First-principles data

crystal  system  functional  remark  binding energy of the complex (Fermi level at the host's own trapped hole's level, energy cost of separating the pair) [eV]
monoclinic zirconia  Sr-Y pair (Sr_Zr–Y_Zr)  HSE06 hybrid DFT  the host may rearrange around Sr_Zr–Y_Zr(0); the host may rearrange around Sr_Zr(+2); the host may rearrange around Y_Zr(+1)  0.37